Computed values

* MnNi15 (space group Pm-3m): SevenNet-l3i5 (machine-learned potential) volume per atom 11 Å^3/atom
* Y2ScIrIn3Sn2 (space group Amm2): DFT-LDA DOS near EF (about ±0.2 eV) 0.309 states/eV per atom
* orthorhombic BaCu2Se2, +3% biaxial strain in the (001) plane, other dimensions held: M06-HF absorption edge at α = 10 μm⁻¹ 7.399 eV, R(589 nm) 12.62 %, n(589 nm) 2.102, optical extinction coefficient at a wavelength of 589 nm 0.000, n(193 nm) 2.492, optical extinction coefficient at a wavelength of 193 nm 0.000
* RuCo4Al5 (space group P4/mmm): HSE06 hybrid DFT DOS near EF (about ±0.2 eV) 0.159 states/eV per atom, Hill shear modulus 148.8 GPa, isotropic Young's modulus in the Voigt–Reuss–Hill (VRH) scheme 359.0 GPa, stiffness matrix element C11 392.0 GPa, stiffness matrix element C12 95.66 GPa, stiffness matrix element C13 116.6 GPa